When KAgZrS3 (space group Cmcm) is calculated with r2SCAN, the net magnetization is 0.00 μB/atom. When Rb2Zn5Sb4 (space group Cmcm) is calculated with r2SCAN, the net magnetization is 0.00 μB/atom. We ran HSEsol on Na2UTiO6 (space group P21/c) and found that its net magnetization is 0.00 μB/atom. When BaTeF6 (space group Fdd2) is calculated with r²SCAN+rVV10, the net magnetization is 0.00 μB/atom. We ran r²SCAN+rVV10 on Sc<sub>3</sub>AsTe<sub>3</sub> (space group Pm-3m) and found that its net magnetization is 0.00 μB/atom. When ordered Ga<sub>0.875</sub>Al<sub>0.125</sub>Bi (space group F-43m) is calculated with PBEsol, the net magnetization is 0.00 μB/atom. When Ca<sub>5</sub>Al<sub>2</sub>Bi<sub>6</sub> (space group Pbam) is calculated with r2SCAN, the net magnetization is 0.00 μB/atom. We ran r2SCAN on ScSbO<sub>4</sub> (space group Cmmm) and found that its net magnetization is 0.00 μB/atom. We ran r2SCAN on CrZr<sub>15</sub>O<sub>32</sub> (space group P1) (remark: the magnetic order is undecided) and found that its net magnetization is 0.04 μB/atom. We ran r2SCAN on BaZnGe (space group P6<sub>3</sub>/mmc) and found that its net magnetization is 0.00 μB/atom. When TbWB<sub>4</sub> (space group Pbam) is calculated with r2SCAN (remark: 4f moments left out), the net magnetization is 0.00 μB/atom. We ran r²SCAN+rVV10 on Sc<sub>3</sub>BiO (space group Pm-3m) (remark: the magnetic order is undecided) and found that its net magnetization is 0.41 μB/atom. We ran r²SCANh on MnTi<sub>15</sub>S<sub>32</sub> (space group R-3m) (remark: the magnetic order is undecided) and found that its net magnetization is 0.06 μB/atom. We ran r2SCAN on Ti2Ta2In (space group I4/mmm) and found that its net magnetization is 0.00 μB/atom. We ran LDA on Sc<sub>3</sub>TlB (space group Pm-3m) and found that its net magnetization is 0.00 μB/atom. We ran r2SCAN on BaBi<sub>3</sub> (space group Pm-3m) and found that its net magnetization is 0.00 μB/atom.